| crystal | system | functional | remark | result |
|---|---|---|---|---|
| SiO2 (amorphous, OH surface density 4.1/nm²) | etch step (*O)2SiF2 + CF2(g) → (*O)SiF2-CF2-*O (CF2 inserting into the Si-O back bond; once the site has reacted with 1 HF), Si–F = 1.57/1.58 Å and Si–O = 1.59/1.61 Å for one Si of the site before scission of its 1.61 Å bond, 1.45 nm² supercell | HSE06-D3(BJ)//r2SCAN+rVV10 with a ωB97M-V cluster correction | r2SCAN+rVV10 missed its lab check on barriers; one patch of a glass that a learned potential made; one site of one small amorphous model; the surface is metastable, as it has a lower form | activation barrier (from the adsorbed state) 0.86 eV; transition-state energy (relative to the separated reactants) 0.51 eV; reverse barrier 1.23 eV |
| bare silicon (001) wafer surface, 2×1 reconstructed | reaction SiH2Cl2(g) → SiH2Cl* + Cl* (dissociative adsorption; the two halves go to the two atoms of one dimer) at whichever two nearby dimer atoms give the lowest path (bare Si and bare Si), 2.36 nm² surface cell | RPBE//r2SCAN+rVV10 | r2SCAN+rVV10 missed its lab check on barriers | activation barrier (from the adsorbed state) 0.10 eV; transition-state energy (relative to the separated reactants) 0.19 eV; reverse barrier 1.73 eV; overall barrier (largest rise from any state to a later one) 0.19 eV |